The reaction Ge-H* + InMe3 → Ge-InMe2* + CH4 (ligand exchange on a hydrogen-ended surface) on Ge(111), with one H on each top Ge atom (1.25 nm² cell) was studied in HSE06-D3(BJ)//r²SCAN+rVV10 (remark: not checked against measurements), where its adsorption energy before reaction (negative if bound) equals -0.58 eV, its energy change on going from the separated reactants to the separated products equals -1.60 eV, its reaction energy from separated reactants to adsorbed products, before desorption equals -1.78 eV and its desorption energy of the gas-phase product equals 0.18 eV.
Argon atoms randomly occupying aluminum lattice sites in NiAl (Pm-3m, No. 221) (6.1 defects per 100 lattice sites, i.e. 12% of the Al sublattice) was studied in PBEsol (remark: the lattice partly rebuilt itself on relaxing; a cell changed shape, which a film might not allow), where its typical nearest-neighbour Ar–Ar separation equals 2.80 Å, its typical separation of Ar from its nearest Al neighbour equals 2.91 Å, its typical separation of Ar from its nearest Ni neighbour equals 2.47 Å, its typical nearest-neighbour Al–Al separation equals 2.75 Å, its typical separation of Al from its nearest Ni neighbour equals 2.39 Å and its typical nearest-neighbour Ni–Ni separation equals 2.64 Å.
Within binary-encounter-Bethe (BEB) theory on G0W0 levels//ωB97X-D3(BJ), gaseous SiF4(NHMe2) (name: (dimethylamine)tetrafluorosilicon) (remark: this method missed its lab check) is found to have a peak total electron-impact ionisation cross-section of 14.6 Å².
Within r2SCAN, SiGe (F-43m) with Be on 6.25% of the Si sites (1.5×10²¹ cm⁻³) (ordered alloy, periodic array of neutral dopants, at the undoped r2SCAN lattice) (remark: not checked against measurements) is found to have a mean linear eigenstrain of the cell of -0.357 %, a lattice strain Δa/a0 normalised by the number of dopant atoms per unit volume of -2.44 Å3 and a theoretical strain-induced band-gap shift (dopant lattice strain only) of -0.016 eV.
Within r2SCAN, an In atom (bonded to 6 O; 3.53 Å from the defect) at an O vacancy (charge +2; the missing O was bonded to 3 In and 1 Ga; nearest metals In at 2.4 Å, In at 2.5 Å, In at 2.5 Å, Ga at 2.5 Å and Ga at 3.2 Å) in non-crystalline In–Ga–Zn oxide with [In]:[Ga]:[Zn] = 1:4:1 (remark: such values missed their lab check, which had only other elements; a learned potential made the glass; includes a lasting rearrangement of the glass; the sign means little, as η is near 1) is found to have a ¹¹⁵In NQCC (C_Q) of 207 MHz and a ηQ of 0.97.
Within ωB97X-D3(BJ), the vapor-phase ligand metathesis of HfH2(CH3O)2 with AlH3 giving HfH3(CH3O) and AlH2(CH3O) is found to have a r(Hf–O) of the reacting bond in the first reactant of 1.91 Å, a MBO(Hf–O) for the reacting bond in the first reactant of 1.07, a Hirshfeld charge of Hf in the first reactant of 0.74 e, a d(Al–H) of the reacting bond in the second reactant of 1.59 Å, a Mayer bond order of the second reactant's reacting aluminum–hydrogen bond of 0.95 and a Hirshfeld partial charge on the Al atom of the second reactant of 0.49 e.
gaseous TiF4(NH3) (name: amminetetrafluorotitanium) was studied in G0W0@ωB97X-D3(BJ)//ωB97X-D3(BJ) (remark: not checked against measurements), where its electron binding energy of occupied level 1, numbered downward from the highest with degenerate levels taken together equals 13.0 eV, its electron binding energy of occupied level 2, numbered downward from the highest with degenerate levels taken together equals 14.2 eV, its electron binding energy of occupied level 3, numbered downward from the highest with degenerate levels taken together equals 14.6 eV, its electron binding energy of occupied level 4, numbered downward from the highest with degenerate levels taken together equals 15.1 eV, its electron binding energy of occupied level 5, numbered downward from the highest with degenerate levels taken together equals 15.7 eV and its electron binding energy of occupied level 6, numbered downward from the highest with degenerate levels taken together equals 16.0 eV.
A C atom (in C7H14HfN3; bonded to H, 2 C and Hf; one of 5 alike) of the adsorbed product of the step O-Hf(C5H5)(NMe2)2* + N2H4 → O-Hf(C5H5)(NMe2)(NHNH2)* + HNMe2 (earlier: HfCp(NMe2)3 binds at O-H and loses NMe2 as HNMe2) on low-cristobalite SiO2 (101) facet terminated by single silanols at 4.9/nm² (adsorbed at an areal density of 0.61/nm²) was studied in r²SCAN on r²SCAN+rVV10 geometries (remark: the product may have lower forms), where its atoms-in-molecules (AIM) charge on C in the ground state equals -0.20 e, its QTAIM charge of C in the presence of the core hole, including the hole's charge equals -1.27 e, its increase in the adsorbate's Bader electron population with the core hole (an overestimate of the charge transfer) equals 0.10 and its spread of the C 1s initial-state shifts across like atoms (highest minus lowest) equals 0.18 eV.
Within PBEsol on r²SCAN geometries, interstitial magnesium in TaN (P-6m2, No. 187) (remark: not checked against measurements) is found to have a heat of solution of Mg from bulk magnesium of 10.06 eV.
An O atom (bonded to 1 Ga and 2 Zn; 2.87 Å from the defect) at an O vacancy with one H 2.3 Å away (charge -1; as H on metal; the missing O was bonded to 1 Ga and 3 Zn; the metals nearest to the vacant site are Zn at 1.3 Å, Ga at 1.5 Å, Zn at 2.0 Å, Zn at 2.4 Å and Zn at 3.5 Å) in amorphous Ga-Zn oxide (Ga:Zn = 1:5) was studied in LAK on r²SCAN geometries (remark: such values missed their lab check; a learned potential made the glass; metals trap two of the electrons, and in HSE06 such forms are almost never as stable as charge +1), where its NQCC C_Q for ¹⁷O equals 2.96 MHz.
Within r²SCAN+rVV10, mixed Br/F-terminated Si(100)-(2×1), made from the one-Br-per-dimer-atom surface by replacing 1.7 Br per nm² with F (1.18 nm² surface cell) (remark: this method missed its lab check on level shifts) is found to have a shift of the vacuum level from the unmodified surface, relative to the potential deep in the slab of 0.14 eV.
Within ωB97M-V/SMD//B3LYP-D4, cleavage of Ge–O in Ge(GeH3)2(OH)–OGeH3 by HF2⁻ (aq.), native Ge oxide cluster model (associative pathway, 3 additional explicit waters, etchant concentration 1 mol/L) (remark: this method missed its lab check; the change with temperature is unreliable) is found to have a Gibbs free energy barrier at 80 °C (largest rise from the reactants or any preceding minimum) of 52.1 kJ mol⁻¹ and a log10 of the reaction rate per bond in 1/s from the Eyring equation at 80 °C with 1 M etchant of 5.2.